| crystal | symmetry | functional | resistivity at 300 K of a square wire 8 nm wide in r2SCAN [μΩ cm] |
|---|---|---|---|
| K2AcNb3O9 | P4/mmm | r2SCAN | 38.4 |
| Ca-Ir-Al compound Ca₃Ir₄Al₄ | I-43m | r2SCAN | 102.9 |
| Th-Ga compound ThGa₂ | P6/mmm | r2SCAN | 54.2 |
| Ce-Ni-Be compound CeNiBe | P-62m | r2SCAN | 54.5 |